According to r²SCAN, an O atom (bonded to 1 In, 1 Ga and 1 Zn; 3.86 Å from the defect) at an O vacancy (charge 0; the missing O was bonded to 1 In and 2 Ga; nearest metals Ga at 1.5 Å, In at 1.7 Å, Ga at 2.5 Å, Zn at 3.3 Å and In at 3.4 Å) in InGaZnO4 (amorphous, low density, 5.53 g/cm³) (remark: not checked against measurements; a learned potential made the glass; with the core hole its sign may differ) has an initial-state O 1s core-level binding energy shift relative to the O average in the defect-free film of -0.45 eV and an initial-state O 1s core-level shift (CLS) from the same atom's binding energy in the pristine structure of -0.36 eV.